| formula | symmetry | case | theory | remark | result |
|---|---|---|---|---|---|
| orthorhombic hafnium zirconium titanium silicide HfZr2TiSi8 | Amm2 | tantalum-on-zirconium substitution, 1 out of 8 | r2SCAN+SOC | doubtful: it includes the strain energy of another functional's geometry | substitution energy E_sub 1.30 eV |
| monoclinic Ru2PN3 | Pm | - | DFT (PBEsol) | - | density of electronic states g(E) within roughly 0.4 eV on either side of the Fermi level 0.373 states/eV per atom; mixing enthalpy with respect to Pnnm RuN2 and Pnnm RuP2 122.8 meV/atom |